At the a dielectric-dependent hybrid + spin-orbit coupling level, the BiScO3/SrHf0.5Sn0.5O3 heterojunction, strained to BaSnO3 (001) (remark: this method failed a lab check: barrier for electrons) shows a conduction band offset (SrHf0.5Sn0.5O3 relative to BiScO3) of 1.881 eV.